Simulation summary

When KPrTe2(0001) with a FePt(101) overlayer is calculated with r2SCAN+rVV10 (remark: this method failed a lab check: work of separation), the separation work is 0.423 J/m².
When P63/mmc Ti(0001) on P63/mmc Co(0001) is calculated with r2SCAN+rVV10, the separation work is 5.25 J/m² and the shortest distance across the interface is 2.37 angstrom.
We ran r2SCAN+rVV10 with HSE06 band edges on a film of ZrSe3(001) on GeS(100), fit 2 and found that its barrier height for holes going from ZrSe3 to GeS is -0.407 eV and its barrier height for electrons going from GeS to ZrSe3 is -1.15 eV.
When P213 FeSi(110) on P-43n Ag3PO4(110) is calculated with r2SCAN+rVV10 with HSE06 band edges, the barrier height for holes going from FeSi to Ag3PO4 is 0.918 eV and the barrier height for electrons going from Ag3PO4 to FeSi is 0.605 eV.
When YRh2(110) on InTaO4(110) is calculated with r2SCAN+rVV10 with HSE06 band edges (remark: this method failed a lab check: a barrier's change between two metals on one substrate), the n-type barrier height is 0.740 eV and the p-type barrier height is 4.62 eV.
When WC(10-11) with a Ta3AlC2(0001) overlayer is calculated with r2SCAN+rVV10, the separation work is 5.65 J/m², the shortest distance across the interface is 2.33 angstrom and the Φ(Ta3AlC2) − Φ(WC) is 0.884 eV.
When a SnSb2Te4/WS2 van der Waals heterostructure is calculated with r2SCAN+rVV10 with HSE06 band edges (remark: this method failed a lab check: barrier for holes), the barrier height for holes going from WS2 to SnSb2Te4 is -0.810 eV.
When Ta2GaC(0001) on La2Si2O7(011) is calculated with r2SCAN+rVV10 with HSE06 band edges (remark: this method failed a lab check: a barrier's change between two metals on one substrate), the n-type barrier height is 2.03 eV and the p-type barrier height is 4.92 eV.
When WSi in No. 129 is calculated with r2SCAN, the net magnetic moment μ is 0.00 Bohr magnetons per atom.
When TmN(100) with a Ca4Sb2O(001) overlayer is calculated with r2SCAN+rVV10, the separation work is 0.816 J/m², the shortest distance across the interface is 2.57 angstrom and the interfacial dipole shift is 0.717 eV.
We ran r2SCAN+rVV10 on AlGaN2(110) [wurtzite (10-10)] with a 4H SiC(10-10) overlayer, fit 3 and found that its separation work is 2.73 J/m², its shortest distance across the interface is 1.69 angstrom and its interfacial dipole shift is 1.03 eV.
When AlInP2(001) [zincblende (100)] with a SrAg5(10-10) overlayer, fit 2 is calculated with r2SCAN+rVV10 (remark: this method failed a lab check: work of separation), the separation work is 1.44 J/m².
We ran r2SCAN+rVV10 with HSE06 band edges on R-3m Bi2Se3(0001) on F-43m AlAs(111)A and found that its barrier height for holes going from Bi2Se3 to AlAs is 0.405 eV and its barrier height for electrons going from AlAs to Bi2Se3 is -1.35 eV.
When a film of AgScO2(0001) on CuInS2(101) is calculated with r2SCAN+rVV10 with HSE06 band edges, the barrier height for holes going from AgScO2 to CuInS2 is -0.164 eV and the barrier height for electrons going from CuInS2 to AgScO2 is 2.17 eV.
When the InxGa1−xP (x = 0.5)–In0.375Al0.0625Ga0.5625P heterointerface (substrate: GaAs(001)) is calculated with HSE06 + SOC, the barrier height for electrons going from In0.5Ga0.5P to In0.375Al0.0625Ga0.5625P is 0.124 eV, the barrier height for holes going from In0.5Ga0.5P to In0.375Al0.0625Ga0.5625P is -0.0153 eV, the calculated band gap of In0.5Ga0.5P is 1.94 eV and the calculated band gap of In0.375Al0.0625Ga0.5625P is 2.05 eV.
We ran r2SCAN with HSE06 band edges on CoNb/a-HfSiO4 (remark: a learned potential made the glass; doubtful) and found that its p-type barrier height is 4.74 eV.